Q: What does HSE give for near-interfacial oxygen vacancy in the SiO2/Si(110) system (2-coordinated site (all Si) in amorphous SiO2, 2.4 Å away from interface 1) (remark: one site in one model; one charge is only metastable; not converged with the cell's size; this method missed its lab check; includes rebonding)?
A: The mass-weighted structural difference between the equilibrium geometries in charge states +2 and 0 is 17.4 amu^½ Å.